{"formula": "Sc₉Sb₃N₈", "sg": "P-3m1", "xc": "PBEsol", "crystallographic density Dx [g/cm3]": 5.22, "energy above the lowest-energy combination of other phases [meV atom⁻¹]": 30, "Fermi-level density of states [per eV per atom]": 0.18}